Calculations on O_i in a-InGaZnO4 (quench rate 270 K/ps) (at a site where it rests at charge 0 as a peroxide ion, with O bonded to In at 2.18 Å, In at 2.21 Å, and O bonded to In at 2.11 Å) with HSE06 (relaxed in HSE06) (remark: a learned potential made the glass; not checked against measurements, and a related check on crystals missed; one site in one model) yield a transition level below conduction band (0/-1) of 0.33 eV, a transition level below conduction band (-1/-2) of 1.49 eV, a transition level above valence band (0/-2) of 1.76 eV, a transition level above valence band (0/-1) of 2.35 eV and a transition level above valence band (-1/-2) of 1.18 eV.